Relaxed structures from a DFT study of these cases:
- rutile TiO2 with 1 Pb for Ti and 2 Ta for Ti in 16 formula units; lowest arrangement found, stress-free
- anatase TiO2 with 1 Pb for Ti and 2 Ta for Ti in 16 formula units; lowest arrangement found, stress-free
- α-PbO2-type TiO2 with 1 Pb for Ti and 2 Ta for Ti in 16 formula units; lowest arrangement found, stress-free

They can include metastable forms, forms that only their symmetry keeps from distorting, and reference structures, such as a clean host or a free molecule. Many lattices were held, and may come from another functional. Learned potentials proposed many of the starting structures, and made any amorphous part.

A crystal, started in the rutile structure (32 O, 1 Pb, 2 Ta and 13 Ti atoms), loosely relaxed in PBEsol with the lattice free:
48
Lattice="4.6499 4.6282 6.0318 4.6251 4.6481 -6.028 -4.7057 4.704 -6.0472" pbc="T T T"
O 0.876 8.384 -10.528
O -1.398 7.998 -9.383
O 1.33 10.728 -8.949
Pb -2.408 6.99 -7.559
Ti 2.185 7.078 -7.621
O 0.789 8.364 -7.534
Ti 4.509 9.424 -6.143
O 1.325 10.732 -6.076
O 3.174 12.578 -6.074
O 1.414 6.048 -6.047
O 3.156 7.931 -6.045
O -3.408 5.968 -5.688
O -1.358 8.018 -5.715
Ti 2.254 11.643 -4.586
O 0.878 3.759 -4.489
O -0.943 5.574 -4.525
O 3.687 5.574 -4.501
Ta 2.243 7.026 -4.541
O 0.865 8.391 -4.504
O 5.531 8.377 -4.506
O 3.71 10.205 -4.49
Ta -2.375 6.998 -4.436
O 1.268 10.654 -3.377
Ti -0.037 4.647 -3.094
Ti 4.555 4.641 -3.091
Ti 4.631 9.302 -3.099
O -1.485 3.268 -3.004
O 1.355 6.114 -2.992
O 3.213 7.861 -2.995
O 6.059 10.706 -3.003
O -1.457 7.929 -2.926
O 0.706 3.936 -1.525
O 3.67 5.458 -1.516
O -1.003 5.638 -1.493
Ti 2.208 7.066 -1.474
O 5.585 8.317 -1.492
O 0.922 8.464 -1.486
O 3.892 10.029 -1.516
Ti 6.943 6.952 -1.441
Ti 4.581 4.698 -0.083
Ti 4.69 9.192 -0.101
O 1.363 6.121 -0.014
O 3.215 7.841 -0.009
O 3.697 5.562 1.502
Ti 2.21 7.062 1.481
Ti 4.563 4.741 2.902
O 3.825 5.587 4.518
Ti 4.604 4.627 5.921

A crystal, started in the rutile structure (32 O, 1 Pb, 2 Ta and 13 Ti atoms), loosely relaxed in PBEsol with the lattice free:
48
Lattice="4.6231 4.6093 6.0166 4.6082 4.6354 -6.0252 -4.717 4.7293 -6.0367" pbc="T T T"
O 0.664 8.352 -10.55
Ti -0.054 9.297 -9.026
Ti 2.248 6.884 -7.517
Ti -2.364 7.006 -7.469
O 0.828 8.418 -7.531
Ti -0.023 9.295 -6.092
O 1.315 6.097 -6.02
O 3.172 7.799 -6.012
Ti 4.544 13.883 -5.99
O 0.656 3.884 -4.551
Ti -2.413 6.964 -4.576
O 0.859 8.503 -4.552
Pb 2.3 11.711 -4.555
O 3.619 5.454 -4.517
O -1.055 5.625 -4.517
Ti 2.36 6.88 -4.544
O 5.523 8.294 -4.493
O 3.776 9.964 -4.511
O 5.967 6.003 -3.068
O -1.544 3.263 -3.032
O 1.315 6.088 -3.026
O 3.152 7.805 -3.024
Ta -0.066 9.279 -2.994
Ti 4.534 9.266 -2.966
O 5.961 10.666 -3.025
Ta -0.155 4.713 -2.932
O 3.284 3.32 -2.619
Ti 6.846 6.934 -1.579
O 0.817 3.741 -1.53
O -1.048 5.607 -1.501
O 3.657 5.56 -1.5
Ti 2.36 6.878 -1.501
O 0.834 8.392 -1.521
O 5.419 8.364 -1.486
O 3.622 10.179 -1.535
O 7.879 7.98 -0.419
O 5.887 5.972 -0.3
O 1.356 1.369 0.05
O 1.371 6.006 0.012
O 3.08 7.863 0.009
Ti 4.527 9.252 -0.018
O 3.199 3.206 0.076
Ti 0.069 4.501 0.138
O 3.717 5.574 1.514
Ti 2.299 6.829 1.483
O 3.194 3.194 2.937
O 5.954 5.972 3.301
O 3.64 5.573 4.456

A crystal, started in the rutile structure (32 O, 1 Pb, 2 Ta and 13 Ti atoms), loosely relaxed in PBEsol with the lattice free:
48
Lattice="4.6283 4.6503 6.0304 4.6481 4.6299 -6.03 -4.6794 4.681 -6.0146" pbc="T T T"
O 0.871 8.286 -10.56
O 1.42 10.649 -9.12
O -1.296 7.919 -8.669
Ta 2.349 11.57 -7.615
Ti -2.29 6.931 -7.463
Ti 2.262 7.004 -7.453
O 0.962 8.32 -7.524
O 3.376 12.599 -6.357
O 1.324 10.554 -6.328
O -3.235 6.024 -5.971
O 1.424 6.053 -6.002
O 3.278 7.776 -6.003
O -1.383 7.87 -5.97
Ti -0.041 4.705 -5.91
Ti 4.637 4.675 -5.943
Ti -0.024 9.287 -5.934
Ti -2.303 6.949 -4.562
O 0.76 3.862 -4.487
O 3.723 5.402 -4.494
O -0.936 5.574 -4.528
Ti 2.257 7.014 -4.485
O 5.648 8.255 -4.522
O 0.981 8.408 -4.524
O 3.952 9.956 -4.495
Pb 2.361 11.602 -4.489
O -1.387 7.868 -3.095
O -1.413 3.215 -2.999
O 1.425 6.059 -3.013
O 3.262 7.787 -3.012
O 6.11 10.631 -2.99
Ti 0.05 4.602 -2.912
Ti 4.585 4.652 -2.891
Ti 4.663 9.207 -2.909
Ti -0.014 9.355 -2.858
O 1.351 10.601 -2.67
O 0.941 3.693 -1.525
O -0.882 5.508 -1.489
O 3.765 5.517 -1.494
Ti 2.262 7.002 -1.53
O 0.957 8.324 -1.522
O 5.593 8.314 -1.499
O 3.765 10.133 -1.52
O 1.476 5.987 0.007
O 3.219 7.862 0.014
Ti 0.097 4.483 0.112
O 3.843 5.558 1.524
Ta 2.284 6.978 1.532
O 3.762 5.526 4.532

A crystal, started in the rutile structure (32 O, 1 Pb, 2 Ta and 13 Ti atoms), loosely relaxed in PBEsol with the lattice free:
48
Lattice="4.6139 4.6308 6.0274 4.6286 4.6022 -6.0167 -4.7078 4.6962 -6.0053" pbc="T T T"
O 0.678 8.559 -10.483
Ti -2.291 6.903 -7.539
O 0.792 8.409 -7.537
Ti 2.238 11.506 -7.545
Ti 2.183 6.951 -7.447
Ti -0.102 9.293 -6.058
O -1.489 7.867 -6.003
O 3.158 7.872 -5.957
O 1.37 10.676 -6
O 1.324 6.029 -5.927
Ti 2.295 6.933 -4.559
O 0.768 3.647 -4.539
O -1.048 5.523 -4.491
O 3.637 5.566 -4.51
Ti -2.306 6.944 -4.508
O 0.874 8.314 -4.508
O 5.544 8.456 -4.516
O 3.715 10.22 -4.505
Ti 2.28 11.481 -4.506
O 1.341 6.035 -3.061
Ti 0.023 9.172 -3.128
Ti 4.593 9.193 -3.056
O 3.166 3.2 -3.021
Ta -0.022 4.589 -3.033
Ti 4.592 4.596 -3.006
O 5.997 6.068 -3.023
O -1.484 7.872 -3.011
O 3.17 7.873 -3.05
O 1.367 10.677 -3.01
O -1.456 3.314 -2.704
O 5.804 10.573 -2.599
Ti 2.316 6.934 -1.565
O 0.848 3.69 -1.507
O 3.7 5.526 -1.471
O -1.033 5.59 -1.527
O 5.484 8.305 -1.493
O 0.803 8.424 -1.466
O 3.591 10.194 -1.463
O 1.219 5.965 -0.395
O 3.199 7.937 -0.283
Ti 4.607 9.163 -0.115
Ta 9.159 9.288 -0.074
O 1.378 1.448 0.012
Ti 0.006 4.6 -0.018
O 7.794 7.823 0.017
O 3.912 5.368 1.489
Pb 2.172 6.849 1.521
O 3.637 5.578 4.515

A crystal, started in the rutile structure (32 O, 1 Pb, 2 Ta and 13 Ti atoms), relaxed in PBEsol with the lattice free:
48
Lattice="4.6224 4.6057 6.017 4.6102 4.6329 -6.0285 -4.7196 4.7302 -6.038" pbc="T T T"
O 0.709 8.37 -10.562
O -1.389 8.04 -8.662
Ti 2.177 11.62 -7.627
Ti -2.312 6.979 -7.479
Ti 2.118 7.074 -7.54
O 0.851 8.412 -7.529
Ti 4.518 4.682 -6.038
O -3.329 6.104 -5.993
O 1.319 6.119 -6.02
O 3.177 7.825 -6.025
O -1.493 7.938 -5.963
O 0.68 3.872 -4.564
Ti -2.375 6.95 -4.59
Ti 2.196 7.09 -4.562
Pb 2.326 11.692 -4.559
O 3.628 5.436 -4.531
O -1.025 5.629 -4.512
O 5.554 8.294 -4.504
O 0.895 8.471 -4.518
O 3.814 9.964 -4.514
Ti 4.561 4.69 -3.056
O 5.981 6.008 -3.076
O -1.521 3.267 -3.038
O 1.336 6.093 -3.037
O 3.174 7.814 -3.024
Ti 4.602 9.257 -2.99
O 5.986 10.676 -3.027
Ta -0.099 4.701 -2.947
O 1.268 10.686 -2.734
O 0.863 8.382 -1.562
O 0.853 3.74 -1.532
O -1.016 5.595 -1.519
O 3.677 5.565 -1.513
Ti 2.22 7.074 -1.526
O 5.459 8.358 -1.481
O 3.661 10.169 -1.543
O 7.927 7.939 -0.418
O 5.939 5.949 -0.309
Ti 4.551 4.717 -0.117
O 1.372 6.036 0.003
O 3.078 7.894 0.004
Ti 4.589 9.266 -0.044
Ti 0.101 4.502 0.126
O 3.769 5.582 1.471
Ti 2.115 7.041 1.452
O 3.209 3.21 2.94
Ta 4.565 4.656 2.989
O 3.697 5.558 4.5

A crystal, started in the rutile structure (32 O, 1 Pb, 2 Ta and 13 Ti atoms), relaxed in r2SCAN+rVV10 with the lattice free:
48
Lattice="4.6123 4.6064 6.036 4.6086 4.6229 -6.0458 -4.694 4.7047 -6.0489" pbc="T T T"
O 0.726 8.337 -10.591
O -1.366 8.017 -8.675
Ti 2.137 7.027 -7.555
Ti -2.301 6.965 -7.495
O 0.873 8.389 -7.546
Ti 4.542 4.667 -6.03
O -3.307 6.08 -6.008
O 1.325 6.092 -6.038
O 3.182 7.797 -6.04
O -1.47 7.909 -5.98
O 0.676 3.85 -4.574
Ti -2.359 6.95 -4.592
Ti 2.21 7.054 -4.568
Pb 2.368 11.692 -4.566
O 3.626 5.426 -4.539
O -1.013 5.609 -4.525
O 5.551 8.281 -4.524
O 0.905 8.448 -4.536
O 3.802 9.929 -4.526
O 5.985 6.001 -3.081
O -1.485 7.911 -3.103
O -1.517 3.256 -3.045
Ta -0.097 4.682 -2.962
Ti 4.565 4.686 -3.033
O 1.338 6.072 -3.043
O 3.182 7.789 -3.034
Ti 4.593 9.223 -3
O 5.98 10.652 -3.038
O 1.289 10.667 -2.76
Ti 6.888 6.898 -1.589
O 0.883 8.365 -1.567
O 0.855 3.722 -1.538
O -0.997 5.565 -1.507
O 3.682 5.564 -1.507
Ti 2.238 7.035 -1.518
O 5.456 8.338 -1.487
O 3.66 10.145 -1.547
O 7.926 7.942 -0.432
O 5.94 5.949 -0.29
Ti 4.579 4.706 -0.089
O 1.371 6.022 0.003
O 3.081 7.876 0.004
Ti 4.571 9.249 -0.036
Ti 0.078 4.504 0.112
O 3.757 5.577 1.484
Ti 2.13 7.004 1.469
Ta 4.57 4.662 3.019
O 3.685 5.567 4.506

A crystal, started in the rutile structure (32 O, 1 Pb, 2 Ta and 13 Ti atoms), relaxed in LDA with the lattice free:
48
Lattice="4.5848 4.5855 5.9663 4.5845 4.5985 -5.976 -4.64 4.6539 -5.9763" pbc="T T T"
Ti -0.047 9.237 -11.913
O 0.734 8.273 -10.464
Ti -0.037 9.262 -8.978
Ti 2.206 6.889 -7.468
O 0.888 8.334 -7.458
Ti -2.295 6.937 -7.399
Ti -0.005 9.26 -6.056
O 1.332 6.04 -5.97
O 3.177 7.743 -5.971
O 0.677 3.827 -4.517
O 3.613 5.422 -4.482
O -1.003 5.575 -4.489
Ti -2.355 6.934 -4.534
Ti 2.292 6.92 -4.519
O 5.511 8.251 -4.467
O 0.912 8.394 -4.508
O 3.76 9.883 -4.479
Pb 2.377 11.648 -4.512
O -1.45 7.839 -3.064
O -1.51 3.237 -3.009
O 1.333 6.041 -3.001
O 5.955 5.974 -3.041
O 3.169 7.747 -3.006
Ta -0.039 9.244 -2.973
Ti 4.558 9.175 -2.971
O 5.944 10.586 -3.005
Ta -0.114 4.668 -2.939
O 3.297 3.322 -2.594
Ti 6.817 6.898 -1.572
O 0.847 3.701 -1.522
O 3.661 5.547 -1.486
Ti 2.323 6.893 -1.499
O 0.898 8.322 -1.519
O 5.416 8.293 -1.476
O 3.635 10.094 -1.527
O -0.981 5.525 -1.444
O 7.865 7.937 -0.434
O 5.889 5.945 -0.268
O 1.362 1.384 0.036
O 1.372 5.976 0
O 3.082 7.82 0.01
Ti 4.515 9.208 -0.036
O 3.196 3.208 0.069
Ti 0.047 4.513 0.083
O 3.703 5.551 1.481
Ti 2.245 6.844 1.456
O 5.94 5.961 3.231
O 3.643 5.558 4.432

A crystal, started in the columbite structure (PbTa2Ti13O32), loosely relaxed in PBEsol with the lattice free:
{"group": "C2", "cell": {"a": 9.235, "b": 11.139, "c": 9.956, "beta": 91.05}, "sites": [["O", "4c", 0.1079, 0.5558, 0.1678], ["O", "4c", 0.1099, 0.557, 0.6641], ["O", "4c", 0.1104, 0.9388, 0.4254], ["O", "4c", 0.1144, 0.4402, 0.4113], ["O", "4c", 0.1166, 0.0624, 0.6627], ["O", "4c", 0.1173, 0.4419, 0.9182], ["O", "4c", 0.1193, 0.8113, 0.1672], ["O", "4c", 0.123, 0.9288, 0.9018], ["O", "4c", 0.1284, 0.0476, 0.1985], ["O", "4c", 0.1304, 0.3004, 0.1595], ["O", "4c", 0.1313, 0.6929, 0.4215], ["O", "4c", 0.1354, 0.1909, 0.4158], ["O", "4c", 0.1381, 0.8086, 0.6635], ["O", "4c", 0.1396, 0.6853, 0.9185], ["O", "4c", 0.1419, 0.3121, 0.6579], ["O", "4c", 0.1617, 0.2097, 0.8881], ["Pb", "2a", 0, 0.1, 0], ["Ta", "4c", 0.0034, 0.4062, 0.7536], ["Ti", "2a", 0, 0.5898, 0], ["Ti", "2b", 0, 0.0918, 0.5], ["Ti", "2b", 0, 0.5896, 0.5], ["Ti", "4c", 0.0029, 0.9145, 0.7446], ["Ti", "4c", 0.2352, 0.8323, 0.0091], ["Ti", "4c", 0.2416, 0.8388, 0.5054], ["Ti", "4c", 0.2425, 0.6618, 0.2583], ["Ti", "4c", 0.2498, 0.6614, 0.7459]]}

A crystal, started in the columbite structure (32 O, 1 Pb, 2 Ta and 13 Ti atoms), loosely relaxed in PBEsol with the lattice free:
48
Lattice="4.6276 5.5816 -0.0415 4.6082 -5.5656 -0.0426 0.0909 -0.0009 -9.9516" pbc="T T T"
O 3.846 -0.337 -9.859
O 3.521 -3.572 -9.671
O 8.274 -0.702 -9.568
O 3.46 2.197 -9.513
Ti 7.019 -1.782 -8.693
Pb 2.405 -1.641 -8.729
Ti 4.709 0.949 -8.699
Ti 4.633 -4.582 -8.602
O 5.924 -3.413 -7.89
O 5.672 -0.691 -7.919
O 5.875 2.039 -7.778
O 0.86 -0.46 -7.62
O 3.571 0.626 -7.131
O 8.11 0.712 -7.07
O 3.374 3.467 -7.039
O 3.543 -2.222 -6.731
Ti 6.942 1.864 -6.254
Ti 4.697 -0.958 -6.236
Ti 2.315 1.782 -6.197
Ti 4.575 4.653 -6.187
O 5.951 -2.101 -5.39
O 5.702 0.697 -5.395
O 5.889 3.52 -5.382
O 1.07 0.737 -5.296
O 3.612 -0.604 -4.58
O 8.185 -0.59 -4.556
O 3.395 2.154 -4.612
O 3.361 -3.424 -4.477
Ti 6.954 -1.758 -3.8
Ti 4.704 1.05 -3.831
Ti 4.589 -4.559 -3.709
Ta 2.35 -1.753 -3.7
O 5.736 -0.6 -2.977
O 5.938 2.157 -3.014
O 5.881 -3.426 -2.866
O 1.07 -0.607 -2.861
O 3.629 0.742 -2.198
O 8.222 0.694 -2.154
O 3.431 -2.044 -2.095
O 3.332 3.455 -2.091
Ti 4.777 -0.903 -1.306
Ti 6.952 1.814 -1.268
Ta 2.35 1.76 -1.202
Ti 4.56 4.611 -1.232
O 5.739 3.349 -0.763
O 5.909 -2.136 -0.444
O 5.821 0.677 -0.449
O 1.094 0.598 -0.312

A crystal, started in the columbite structure (32 O, 1 Pb, 2 Ta and 13 Ti atoms), loosely relaxed in PBEsol with the lattice free:
48
Lattice="4.6387 5.568 -0.0184 4.5869 -5.5251 -0.0865 0.1133 -0.061 -9.9552" pbc="T T T"
O 3.467 -3.415 -9.652
O 8.289 -0.64 -9.631
O 3.66 -0.658 -9.502
O 3.454 2.105 -9.458
Ti 4.794 -4.507 -8.876
Ti 7.035 -1.759 -8.768
Ti 2.447 -1.86 -8.743
Ta 4.754 0.956 -8.697
O 6.009 -3.428 -8.024
O 1.21 -0.677 -7.915
O 5.766 -0.668 -7.891
O 6.045 2.061 -7.799
O 8.352 0.722 -7.362
O 3.669 0.628 -7.086
O 3.518 3.481 -7.08
O 3.411 -2.191 -7.045
Ti 4.828 4.617 -6.369
Ti 4.599 -0.992 -6.206
Ti 2.373 1.819 -6.21
Ta 7.183 1.611 -6.101
O 5.808 -2.226 -5.711
O 1.28 0.639 -5.355
O 5.962 3.413 -5.428
O 5.731 0.602 -5.334
O 8.252 -0.024 -5.168
O 3.501 2.013 -4.705
O 3.59 -0.677 -4.576
O 3.431 -3.272 -4.498
Ti 4.752 -4.558 -3.792
Ti 2.293 -1.74 -3.759
Pb 7.095 -1.522 -3.846
Ti 4.578 0.989 -3.636
O 0.923 -0.683 -2.967
O 5.826 -3.435 -2.868
O 5.878 2.166 -2.928
O 5.422 -0.501 -2.745
O 8.149 0.686 -2.222
O 3.256 -2.075 -2.09
O 3.46 0.721 -2.056
O 3.523 3.353 -1.74
Ti 4.54 -0.955 -1.26
Ti 6.95 1.842 -1.348
Ti 2.302 1.902 -1.221
Ti 4.635 4.625 -1.162
O 5.843 -2.023 -0.424
O 1.071 0.69 -0.411
O 5.667 0.745 -0.408
O 5.906 3.477 -0.355

A crystal, started in the columbite structure (32 O, 1 Pb, 2 Ta and 13 Ti atoms), loosely relaxed in PBEsol with the lattice free:
48
Lattice="4.6221 5.5724 0.0452 4.6204 -5.5711 0.0461 -0.0986 0.0007 -9.9449" pbc="T T T"
O 2.992 -3.267 -9.74
O 8.038 -0.766 -9.597
O 3.465 -0.651 -9.51
O 3.209 2.072 -9.488
Ti 2.166 -1.831 -8.828
Pb 4.592 -4.413 -8.7
Ti 6.889 -1.851 -8.686
Ti 4.555 1.011 -8.677
O 5.625 -0.6 -7.852
O 5.814 2.079 -7.809
O 1.095 -0.756 -7.734
O 6.006 -3.141 -7.496
O 3.346 -2.199 -7.101
O 3.546 0.629 -7
O 3.454 3.449 -7.024
O 8.014 0.561 -6.686
Ta 4.609 -1.049 -6.226
Ti 2.351 1.836 -6.126
Ti 6.85 1.814 -6.129
Ta 4.601 4.617 -6.102
O 1.033 0.706 -5.35
O 5.602 0.653 -5.328
O 5.893 3.436 -5.281
O 5.896 -2.063 -5.223
O 3.542 -0.658 -4.585
O 3.358 -3.433 -4.542
O 3.39 2.158 -4.502
O 8.171 -0.655 -4.38
Ti 4.583 -4.506 -3.654
Ti 2.289 -1.785 -3.671
Ti 4.592 1.007 -3.676
Ti 6.909 -1.775 -3.556
O 1.021 -0.665 -2.995
O 5.871 -3.41 -2.85
O 5.841 2.164 -2.899
O 5.654 -0.64 -2.791
O 3.336 -2.061 -2.093
O 3.603 0.668 -2.079
O 3.337 3.454 -2.069
O 8.159 0.716 -2.03
Ti 2.34 1.802 -1.27
Ti 4.599 4.632 -1.263
Ti 4.59 -1 -1.177
Ti 6.828 1.81 -1.246
O 1.198 0.538 -0.756
O 5.618 0.653 -0.368
O 5.74 3.479 -0.389
O 5.821 -2.179 -0.283

A crystal, started in the columbite structure (32 O, 1 Pb, 2 Ta and 13 Ti atoms), loosely relaxed in PBEsol with the lattice free:
48
Lattice="4.6301 5.5621 -0.0353 4.5951 -5.5332 -0.0786 0.123 -0.0388 -9.9654" pbc="T T T"
O 3.491 2.113 -9.657
O 3.697 -0.68 -9.621
O 8.274 -0.676 -9.588
O 3.467 -3.488 -9.512
Ti 7.131 -1.897 -8.864
Ti 4.832 1.027 -8.929
Ti 2.399 -1.788 -8.771
Ti 4.716 -4.584 -8.705
O 6.037 2.094 -8.052
O 5.842 -0.665 -8.035
O 1.173 -0.703 -7.876
O 6.009 -3.522 -7.85
O 3.766 0.68 -7.348
O 8.3 0.634 -7.19
O 3.491 -2.097 -7.138
O 3.429 3.337 -7.063
Ta 4.855 -0.951 -6.416
Ti 7.013 1.79 -6.336
Ti 4.666 4.541 -6.272
Ta 2.554 1.574 -6.121
O 5.832 3.284 -5.748
O 5.959 -2.198 -5.478
O 5.906 0.603 -5.501
O 1.124 0.555 -5.313
O 3.629 -0.089 -5.132
O 3.487 -3.566 -4.774
O 8.236 -0.7 -4.661
O 3.448 2.238 -4.513
Ti 7.002 -1.756 -3.759
Pb 2.437 -1.615 -3.806
Ti 4.566 -4.608 -3.725
Ti 4.711 0.967 -3.668
O 5.548 -0.701 -3.063
O 5.867 -3.42 -2.981
O 5.854 2.057 -2.842
O 0.836 -0.521 -2.688
O 3.534 0.626 -2.187
O 8.071 0.698 -2.171
O 3.317 3.462 -2.082
O 3.506 -2.236 -1.804
Ti 2.214 1.77 -1.279
Ti 6.99 1.861 -1.258
Ti 4.62 -0.962 -1.234
Ti 4.593 4.61 -1.219
O 5.899 -2.132 -0.454
O 5.69 0.655 -0.501
O 1.026 0.694 -0.359
O 5.875 3.477 -0.425

A crystal, started in the columbite structure (32 O, 1 Pb, 2 Ta and 13 Ti atoms), loosely relaxed in PBEsol with the lattice free:
48
Lattice="4.6283 5.5597 -0.0218 4.5942 -5.5314 -0.0882 0.1188 -0.0594 -9.9524" pbc="T T T"
O 3.477 -3.451 -9.701
O 8.292 -0.688 -9.661
O 3.617 -0.7 -9.504
O 3.481 2.04 -9.465
Ti 4.796 -4.54 -8.926
Ti 2.381 -1.938 -8.731
Ti 7.077 -1.797 -8.725
Ti 4.714 0.946 -8.646
O 6.016 -3.468 -8.057
O 1.205 -0.708 -7.935
O 5.767 -0.703 -7.921
O 6.037 2.017 -7.839
O 8.354 0.674 -7.404
O 3.408 -2.241 -7.068
O 3.677 0.604 -7.114
O 3.512 3.452 -7.082
Ti 4.826 4.619 -6.367
Ti 4.64 -1.03 -6.293
Ti 2.365 1.746 -6.251
Ta 7.182 1.572 -6.163
O 5.808 -2.275 -5.746
O 5.94 3.376 -5.459
O 1.274 0.591 -5.382
O 5.724 0.564 -5.366
O 8.233 -0.057 -5.203
O 3.491 1.963 -4.738
O 3.599 -0.719 -4.614
O 3.412 -3.306 -4.526
Pb 7.105 -1.596 -3.886
Ti 4.72 -4.571 -3.754
Ti 2.289 -1.756 -3.829
Ti 4.608 0.943 -3.737
O 0.915 -0.716 -2.994
O 5.858 2.121 -2.956
O 5.83 -3.485 -2.863
O 5.46 -0.521 -2.779
O 8.132 0.64 -2.243
O 3.255 -2.108 -2.127
O 3.458 0.659 -2.091
O 3.515 3.304 -1.761
Ti 6.854 1.763 -1.343
Ta 4.519 -0.985 -1.214
Ti 2.366 1.843 -1.194
Ti 4.627 4.589 -1.201
O 5.859 -2.097 -0.437
O 1.073 0.638 -0.436
O 5.615 0.686 -0.424
O 5.897 3.414 -0.406

A crystal, started in the columbite structure (32 O, 1 Pb, 2 Ta and 13 Ti atoms), relaxed in PBEsol with the lattice free:
48
Lattice="4.6414 5.569 -0.032 4.5896 -5.5261 -0.09 0.1318 -0.0519 -9.9449" pbc="T T T"
O 3.565 -3.614 -9.703
O 8.315 -0.736 -9.626
O 3.533 2.203 -9.472
Ti 7.045 -1.8 -8.789
Pb 2.55 -1.625 -8.796
Ti 4.689 -4.641 -8.671
Ti 4.795 0.932 -8.699
O 5.629 -0.741 -8.023
O 5.95 -3.453 -7.944
O 5.95 2.026 -7.832
O 0.918 -0.577 -7.649
O 3.631 0.592 -7.169
O 8.167 0.655 -7.118
O 3.391 3.419 -7.055
O 3.587 -2.27 -6.765
Ti 4.745 -1.007 -6.268
Ti 7.029 1.819 -6.285
Ti 2.345 1.722 -6.219
Ti 4.624 4.559 -6.203
O 5.78 0.628 -5.465
O 5.984 -2.154 -5.423
O 5.949 3.439 -5.395
O 1.126 0.657 -5.309
O 3.468 2.109 -4.655
O 3.671 -0.655 -4.646
O 8.233 -0.661 -4.593
O 3.416 -3.462 -4.517
Ti 4.79 1.012 -3.899
Ti 7.043 -1.843 -3.84
Ti 4.674 -4.583 -3.729
Ta 2.414 -1.797 -3.741
O 5.786 -0.668 -3.012
O 6.008 2.108 -3.039
O 5.963 -3.528 -2.88
O 1.115 -0.687 -2.863
O 3.698 0.676 -2.371
O 8.259 0.644 -2.194
O 3.473 -2.083 -2.124
O 3.392 3.334 -2.063
Ti 4.835 -0.907 -1.397
Ti 6.988 1.771 -1.289
Ti 4.595 4.542 -1.236
Ta 2.507 1.573 -1.14
O 5.79 3.292 -0.748
O 5.904 -2.159 -0.508
O 5.861 0.611 -0.473
O 1.08 0.557 -0.309
O 3.602 -0.063 -0.161

A crystal, started in the columbite structure (32 O, 1 Pb, 2 Ta and 13 Ti atoms), loosely relaxed in r2SCAN+rVV10 with the lattice free:
48
Lattice="4.6349 5.5667 -0.0325 4.589 -5.5287 -0.0873 0.1292 -0.0491 -9.9566" pbc="T T T"
O 3.564 -3.607 -9.71
O 8.306 -0.734 -9.632
O 3.528 2.204 -9.494
Ti 7.037 -1.807 -8.796
Pb 2.549 -1.614 -8.798
Ti 4.681 -4.642 -8.682
Ti 4.798 0.937 -8.715
O 5.628 -0.738 -8.031
O 5.942 -3.454 -7.95
O 5.938 2.032 -7.84
O 0.919 -0.569 -7.648
O 3.623 0.586 -7.179
O 8.147 0.643 -7.128
O 3.388 3.409 -7.064
O 3.591 -2.278 -6.775
Ti 4.742 -1.013 -6.273
Ti 7.024 1.816 -6.292
Ti 2.346 1.716 -6.231
Ti 4.616 4.556 -6.209
O 5.776 0.623 -5.469
O 5.977 -2.158 -5.424
O 5.941 3.432 -5.397
O 1.124 0.653 -5.311
O 3.663 -0.655 -4.654
O 3.467 2.111 -4.664
O 8.225 -0.662 -4.596
O 3.415 -3.459 -4.521
Ti 4.785 1.013 -3.904
Ti 7.032 -1.846 -3.84
Ti 4.668 -4.584 -3.734
Ta 2.409 -1.793 -3.744
O 5.784 -0.666 -3.013
O 5.995 2.113 -3.038
O 5.954 -3.522 -2.882
O 1.119 -0.682 -2.861
O 3.688 0.671 -2.379
O 8.247 0.638 -2.195
O 3.469 -2.09 -2.128
O 3.39 3.33 -2.067
Ti 4.83 -0.909 -1.395
Ti 6.991 1.774 -1.291
Ti 4.591 4.535 -1.234
Ta 2.504 1.571 -1.148
O 5.78 3.291 -0.736
O 5.893 -2.161 -0.501
O 5.86 0.614 -0.474
O 1.081 0.556 -0.309
O 3.603 -0.067 -0.165

A crystal, started in the columbite structure (32 O, 1 Pb, 2 Ta and 13 Ti atoms), loosely relaxed in LDA with the lattice free:
48
Lattice="4.5995 5.4998 -0.0339 4.5618 -5.4688 -0.0924 0.1366 -0.0524 -9.8711" pbc="T T T"
O 3.548 -3.561 -9.629
O 8.257 -0.729 -9.551
O 3.515 2.18 -9.4
Ti 6.988 -1.796 -8.721
Pb 2.538 -1.599 -8.726
Ti 4.782 0.926 -8.665
Ti 4.649 -4.601 -8.606
O 5.59 -0.739 -7.972
O 5.916 -3.417 -7.896
O 5.913 2.009 -7.78
O 0.923 -0.574 -7.585
O 3.611 0.579 -7.126
O 8.105 0.624 -7.068
O 3.36 3.363 -6.996
O 3.564 -2.251 -6.723
Ti 4.727 -0.99 -6.23
Ti 2.344 1.691 -6.19
Ti 6.983 1.799 -6.239
Ti 4.585 4.505 -6.15
O 5.943 -2.143 -5.391
O 5.741 0.606 -5.433
O 5.9 3.38 -5.351
O 1.118 0.633 -5.266
O 8.178 -0.663 -4.554
O 3.654 -0.647 -4.624
O 3.441 2.08 -4.625
O 3.393 -3.422 -4.486
Ti 4.757 0.989 -3.876
Ti 6.985 -1.852 -3.813
Ti 4.64 -4.546 -3.717
Ta 2.397 -1.767 -3.712
O 5.744 -0.667 -2.995
O 5.964 2.079 -3.014
O 5.929 -3.489 -2.875
O 1.107 -0.673 -2.824
O 3.667 0.648 -2.367
O 8.194 0.627 -2.179
O 3.45 -2.078 -2.102
O 3.366 3.286 -2.044
Ti 4.8 -0.901 -1.392
Ti 6.94 1.755 -1.288
Ti 4.551 4.497 -1.218
Ta 2.485 1.552 -1.134
O 5.746 3.247 -0.737
O 5.868 -2.152 -0.513
O 5.813 0.593 -0.461
O 1.059 0.548 -0.299
O 3.563 -0.061 -0.174
